a shorted capacitor of tetragonal (P4mm) KNbO3 (001) between TiN(001) electrodes, 16 cation planes thick, ending in NbO2 below and KO above, rock-salt TiN strained to fit the film, started as one domain, polarized toward the top interface, polarity named as it started, at the interface that the polarization points toward
functional: r2SCAN+rVV10
remark: not checked against measurements; the electrode is strained by up to 6.0%; the film split into two opposed domains, so its polarization and field are only means
distance from the film's outermost cations to the electrode's first plane: 2.68 Å
buckling of the electrode's first plane: 0.87 Å
Bader charge of the nearer half of the electrode: 3.02 e/nm²
mean Bader charge of the film's outermost O: -1.20 e
greatest height of the film's O beyond its outermost cations: 0.41 Å

a shorted capacitor of tetragonal (P4mm) PbZr0.5Ti0.5O3 (001) between Cr(001) electrodes, 17 cation planes thick, ending in (Zr,Ti)O2, ordered alloy, bcc Cr strained to fit the film, abrupt single-domain model, at the interface that the polarization points away from
functional: r2SCAN+rVV10
remark: not checked against measurements
distance from the film's outermost cations to the electrode's first plane: 2.23 Å
buckling of the electrode's first plane: 0.00 Å
Bader charge of the nearer half of the electrode: 3.52 e/nm²
mean Bader charge of the film's outermost O: -1.26 e
greatest height of the film's O beyond its outermost cations: 0.35 Å

short-circuited Mo(110)/Pca2_1-HfO2(001)/Mo(110) heterostructure, 8 cation planes thick, bcc Mo strained to fit the film, abrupt single-domain model, polarization counted from cubic fluorite, with 1/2 O removed and 1/2 N added for each outermost cation at its top interface, polarized away from the top interface, at the interface that the polarization points away from
functional: r2SCAN+rVV10
remark: not checked against measurements
distance from the film's outermost cations to the electrode's first plane: 2.79 Å
buckling of the electrode's first plane: 0.32 Å
Bader charge of the nearer half of the electrode: 3.84 e/nm²
mean Bader charge of the film's outermost N: -1.42 e
mean Bader charge of the film's outermost O: -1.23 e
greatest height of the film's N beyond its outermost cations: 1.55 Å

a shorted capacitor of polar (Pca21) Hf0.5Zr0.5O2 (001) between Ta-ended TaN(111) electrodes, 8 cation planes thick, ordered alloy, rock-salt TaN strained to fit the film, abrupt single-domain model, polarization counted from cubic fluorite, with 1/2 N added for each outermost cation at its top interface, polarized toward the top interface, at the interface that the polarization points away from
functional: r2SCAN+rVV10
remark: not checked against measurements; an electrode reconstructed; the film became distorted at an interface
distance from the film's outermost cations to the electrode's first plane: 2.80 Å
buckling of the electrode's first plane: 0.11 Å
Bader charge of the nearer half of the electrode: 5.11 e/nm²
mean Bader charge of the film's outermost O: -1.35 e
greatest height of the film's O beyond its outermost cations: 1.57 Å